According to r2SCAN, VCo2Pt8 in #12 has a field gradient Vzz (V) of -0.69 ×10²¹ V/m², a field gradient's asymmetry (V) of 0.98 and a field gradient Vzz (Co) of -1.85 ×10²¹ V/m².